Zr3NiGa3 (space group C2/m); r2SCAN; formation energy -0.67 eV/atom
C17H11NO4 (space group P-1); r2SCAN+rVV10; formation energy -0.22 eV/atom